orthorhombic O5 Ra2 Te1 (Pnma); DFT-PBEsol; V/N: 16.2 A^3/atom
monoclinic O17 V2 W4 (P2/m); DFT (r2SCAN); V/N: 14.1 A^3/atom
ThCr2Si2-type LaIr₂Si₂ (001) surface, another cut of the same face; DFT (r2SCAN); surface formation energy: 1.45 J/m^2
tetragonal Al1 In2 Se6 Tl3 (110) surface (I4/mcm); r2SCAN+rVV10; surface formation energy: 0.29 J/m^2